DD-RSH-CAM gives Zr$_\text{Ti}$ in anatase (TiO$_2$) (remark: this charge state isn't settled) a nearest-neighbor Zr-O distance (charge state +2) of 1.96 Å, a distance of the Zr atom from the lattice site, charge +2 of 0.08 Å, a nearest-neighbor Zr-O distance (charge state 0) of 2.03 Å and a distance of the Zr atom from the lattice site, charge 0 of 0.00 Å.
r²SCAN + Boltzmann transport with a constant relaxation time predicts that Sr$_2$Au$_6$Ga$_3$ in R-3c (cell and coordinates from the r²SCAN meta-GGA) (remark: this method missed its lab check on Hall coefficients for a constant mean free path) has an ordinary Hall coefficient for B ∥ a and ω$_{cτ}$ ≪ 1 at 295 K (R$_H$ < 0 for electrons) of -11.7 ×10⁻¹⁰ m³/C, a low-field ordinary Hall coefficient R$_H$ at 295 K for B ∥ c of -4.33 ×10⁻¹⁰ m³/C and an ordinary Hall effect (OHE) coefficient averaged over orientations at 295 K (weak field, negative for electrons) of -9.25 ×10⁻¹⁰ m³/C.
r²SCAN+rVV10 predicts that (cyclopentadienyl)tris(dimethylamido)hafnium adsorbed on a full inhibitor layer of 1-hexyne (bound by BuCCH → C6H9* + ½ H2; 6.1 per nm²), less one molecule per cell, on bare Cu(111) (1.48 nm² cell) has a closest H···H contact between the adsorbed molecule and the inhibitor layer of 2.22 Å, a precursor Hf height above the top non-hydrogen atom of the undisturbed layer of 2.8 Å and a net molecular charge in the adsorbed state (Bader partitioning) of 0.01 e.
HSE06 predicts that the Σ59 (553)[1-10] symmetric tilt grain boundary in diamond-cubic Ge (remark: from thin grains and few k-points, so it can be tenths of an eV off; may depend on the cell's size) has a calculated electronic band gap of 0.51 eV, a highest occupied level relative to the bulk VBM of -0.11 eV and a lowest empty level referenced to the bulk CBM of -0.32 eV.
LAK ΔSCF on r²SCAN geometries gives a hydroxyl's O at interstitial H (charge +1) in a-InGaZnO (In:Ga:Zn = 3:2:1) (remark: a learned potential made the glass; some sites include a lasting rearrangement of the glass) a 1σ spread of the O 1s core-level binding-energy shift over 8 sites of 0.29 eV.
PBEsol predicts that the band of the antisymmetric Hf-O stretch of O bonded to three Hf (mixed with the skeletal bend at Hf bonded to Cl and six O; one mode per cell) at the reacting site before the step O-HfCl3* + H2O → O-HfCl2(OH)* + HCl (earlier: HfCl4 binds at O-H and loses Cl as HCl) on hydroxylated monoclinic HfO2(-111), with 2.3 terminal OH and 2.3 bridging OH per nm² (1.3 nm² cell) (remark: not checked against measurements) has a surface-normal component of the infrared intensity per cell of 79 km/mol.
r²SCAN-D4//ωB97X-D3(BJ) gives the gas-phase dissociation Ga(MeCp)Me2 → GaMe2 + MeCp (remark: not checked against measurements) a ΔE$_{diss}$(0 K) of 2.75 eV.
r²SCAN with semicore states gives an O atom (bonded to 2 Ga and 1 Zn at 1.84 to 1.92 Å) in underdense amorphous InGaZnO$_4$ of density 5.24 g/cm³ (defect-free, melt-quenched sample 6) (remark: such values missed their lab check; a learned potential made the glass) a ¹⁷O quadrupolar coupling constant C_Q of 4.36 MHz.
r²SCAN+rVV10 predicts that a freestanding GaN thin film with (11-20) orientation and 10 cation layers derived from the wurtzite structure (P63mc) (biaxial strain ε = -2%, bare surfaces) (remark: not checked against measurements) has a projection of the mid-slab polar displacement onto its bulk direction, normalized by the bulk magnitude of 100 %, an abs. IP polar displacement, cations vs. anions, film center of 0.610 Å and an out-of-plane cation–anion polar displacement magnitude δ$_⊥$ at the film center of 0.000 Å.
r²SCAN+rVV10 gives an inhibitor layer of acetylacetone (enol) (bound by Hacac → C5H7O2* + ½ H2) on clean Mo(110) surface (1.54 nm² slab cell, inhibitor loading 0.7 molecules/nm²) (remark: this form may be reached only by further steps) a mean d_C-Mo at the adsorbate-surface interface of 2.43 Å, a mean d_O-Mo at the adsorbate-surface interface of 2.12 Å, a mean Q$_{Bader}$ of a molecule's largest adsorbed fragment of -1.95 e and a Δμ per cell vs. the uninhibited surface (positive for positive end outward) of 0.39 e Å.
r²SCAN+rVV10 gives a free-standing (101)-cut membrane of rutile-structured SnO$_2$ (P42/mnm) comprising 6 cationic layers (double-sided HF adsorption, 3 per side per 27 Å² cell) (remark: not checked against measurements; some molecules are loosely bound and turn easily; sensitive to the arrangement of H; the k-mesh can miss a band edge) a VBM depth below the mean vacuum level of the two faces of 8.91 eV, an E$_{vac}$ − E$_{CBM}$ averaged over both faces of 6.70 eV and a calculated energy band gap (counting any surface states) of 2.22 eV.
PBE0-D3(BJ)/SMD//B3LYP-D4 gives the aqueous substitution reaction between H$_3$PO$_4$ and Sn(OH)$_3$(OGa(OH)$_2$(H$_2$O)) yielding Sn(OH)$_3$(OP(O)(OH)$_2$) and Ga(OH)$_3$(H$_2$O) (undissociated solutes at 1 mol L⁻¹ in pure water, no explicit solvent molecules) (remark: checked against only a few measurements) a ΔG at 25 °C of -5.0 kJ/mol.
r2SCAN gives fcc Rh Σ9 (221)[1-10] symmetrical tilt grain boundary with S impurity (substitutional at the most compressed Rh site, one solute per 0.87 nm²) (remark: this method missed its lab check) an energy change on moving the solute from a substitutional site in bulk Rh to the segregation site of -0.08 eV.
PBEsol ΔSCF on r²SCAN+rVV10 geometries gives a C atom (in a molecule with no bond to the surface; bonded to H, O and C) of intact adsorbed benzaldehyde on α-cristobalite SiO$_2$(101) surface with 4.9 single silanol groups per nm² (areal coverage of 0.61 per square nanometer) (remark: not checked against measurements; less sure, as electrons probably drifted into a level that the hole pulls down) a core-level C 1s binding-energy shift (relative to C bonded to H, O and C in gaseous benzaldehyde) of 0.18 eV.
HSE06 + one-dimensional multiphonon theory predicts that interstitial N in beta-Ga2O3 in C2/m (net spin 2 μB at charge +1 and 1 μB at charge 0, in a metastable form at charge +1) (remark: other routes probably dominate; depends on where the coupling is taken; such values missed their lab check badly, and real capture can be far faster) has an electron capture cross section by direct multiphonon emission at room temperature for the defect in charge state +1 of 2e-15 cm², an electron capture cross section by direct multiphonon emission at 150 K for the defect in charge state +1 of 2.7e-15 cm², an electron capture cross section by direct multiphonon emission at 450 K for the defect in charge state +1 of 1.7e-15 cm², an electron capture coefficient C$_n$ at room temperature by direct multiphonon capture, initial charge state +1 of 4.5e-08 cm³/s and an E$_a$ of the electron capture cross section around 300 K, defect initially in charge state +1 of -0.01 eV.
CCSD(T)//ωB97X-D3(BJ) predicts that the gas-phase dissociative ionization e⁻ + AcOEt → CH3C(O)OCH2 + CH3⁺ + 2 e⁻ (parent molecule: ethyl acetate) (remark: a structure keeps a stray imaginary mode) has a thermodynamic threshold (T = 0 K) of 13.60 eV.
RPBE on r²SCAN geometries predicts that Mo impurity in Zr in P6$_3$/mmc (remark: the same calculation in r2SCAN missed its lab check on differences between solutes; this route is in doubt) has an activation energy for vacancy-mediated diffusion at equilibrium, referenced to the most stable site of 2.49 eV.
r²SCAN+rVV10 predicts that the reaction SiHCl(g) → SiHCl* (addition to dangling bonds; the Si atom bridges the two sites) at the two atoms of one dimer (bare Si and bare Si) on otherwise H-terminated Si(001)-(2×1) (2.36 nm² surface cell) (remark: one of the step's bonds has already formed) has a ZPE contribution to the adsorption energy of the precursor state before reaction of 0.08 eV.
r²SCAN + Landauer transport predicts that interstitial oxygen impurity in an asymmetric Σ75 coincidence boundary of fcc iridium, (3 -4 0)/(2 -11 10), 52.2° (ML-potential energy ranking 16 of 132 (1 = lowest energy), solute loading 0.9 atoms per nm²) (remark: this method missed its lab check on pure metals' clean boundaries) has an additional specific resistance due to the solute of 0.024 fΩ m², a Sharvin-corrected specific resistance of 0.610 fΩ m², a mean electron reflectivity seen from the (3 -4 0) grain of 55.6 %, a mean electron reflectivity seen from the (2 -11 10) grain of 54.9 % and a specific Landauer conductance (per unit area) of 0.9054 ×10¹⁵ S/m².
r²SCAN+rVV10 gives aluminum-doped TiO$_2$ anatase (2 Al in place of titanium and 1 vacant oxygen site in 8 formula units) (lowest arrangement found, (101) film at +2% biaxial strain, space group P-1) (remark: not checked against measurements; for one orientation of the dopants) a normalized projection of the VBM onto O atoms of 0.95 and a fractional contribution of titanium to the conduction band edge of 0.97.
binary-encounter-Bethe (BEB) theory on Hartree-Fock orbitals with an ωB97M-V threshold gives gaseous IrCp(C2Me2) (name: (2-butyne)(cyclopentadienyl)iridium) (remark: not checked against measurements; Hartree-Fock's electronic state may differ from DFT's) a total electron-impact ionization cross section Q$_{ion}$(8 eV) of 0.111 Å², a total electron-impact ionization cross section Q$_{ion}$(10 eV) of 0.923 Å², a total electron-impact ionization cross section Q$_{ion}$(12 eV) of 2.51 Å², a total electron-impact ionization cross section Q$_{ion}$(15 eV) of 5.21 Å², a total electron-impact ionization cross section Q$_{ion}$(20 eV) of 10.8 Å² and a total electron-impact ionization cross section Q$_{ion}$(30 eV) of 18.9 Å².
HSE06 on r²SCAN geometries gives an O atom (bonded to 3 In and 1 Zn; 3.52 Å from the defect) at an O vacancy holding two H (charge +2; as one H on metal and a hydroxyl; the missing O was bonded to 4 In; nearest metals In at 2.0 Å, In at 2.1 Å, In at 2.4 Å, In at 2.6 Å and In at 3.5 Å) in amorphous indium-zinc oxide (1:1 In:Zn) (remark: such values missed their lab check; a learned potential made the glass) a ¹⁷O quadrupolar coupling constant C_Q of 2.88 MHz.
r²SCAN-D4//PBE0-D3(BJ) predicts that the gas-phase reaction CuCl(CNMe) → CuCl + CNMe (CNMe: methyl isocyanide) (remark: this method missed its lab check) has a bond dissociation enthalpy at 298 K of 257.7 kJ/mol.
r²SCAN+rVV10//rev-vdW-DF2 predicts that the dissociation of Rh(CH3CH(CH2)CH3)Cl2* into RhCl2* and CH3CH(CH2)CH3* on Al/Rh-terminated RhAl(110) (remark: the same calculation in rev-vdW-DF2 missed its lab check) has an activation barrier relative to the adsorbed reactant of 0.81 eV.